am-InGaZnO$_{4}$, Ga atom (bonded to 5 O; to 4 O without the defect; 3.60 Å from the defect) at interstitial H (charge -1; as a hydroxyl; nearest metals Zn at 2.4 Å, Zn at 2.5 Å, In at 2.6 Å, Zn at 3.0 Å and Ga at 3.4 Å); r²SCAN (remark: not checked against measurements; a learned potential made the glass; metals trap two of the electrons, and in HSE06 such forms are almost never as stable as charge +1; without the cell's charged background, about 0.2 eV higher per unit of positive charge; with the core hole its sign may differ); initial-state Ga 1s binding-energy shift (relative to its element's mean in the defect-free film) -0.25 eV; initial-state Ga 1s binding-energy shift (relative to the same atom without the defect) -0.02 eV